{"compound": "indium arsenide", "system": "interstitial potassium (K(i))", "method": "r²SCAN+rVV10", "minimum K–In interatomic distance in charge state +1 [Å]": 2.91}